{"compound": "Ti19O30", "space_group": "P1", "method": "r2SCAN+U", "magnetic moment per atom [μB per atom]": 0.0}
{"compound": "Ba7Ca", "space_group": "Fm-3m, #225", "method": "DFT (r2SCAN)", "magnetic moment per atom [μB per atom]": 0.0}
{"compound": "K(O2)4", "space_group": "P1, #1", "method": "r2SCAN+rVV10", "magnetic moment per atom [μB per atom]": 0.3}
{"compound": "Tl2TcCl6", "space_group": "P-3m1, #164", "method": "r2SCAN+rVV10", "magnetic moment per atom [μB per atom]": 0.0}